## diamond cubic Si [Fd-3m], Cr on Si's site, charge 0, spin 1, about Td symmetry, nucleus: Cr with 4 Si at 2.44 to 2.45 Å, part of the defect and with the most spin
DD-PBE0 on HSE06 geometries results
remark: not checked against measurements; may be spin-contaminated
⁵³Cr quadrupole coupling constant: 0.00 MHz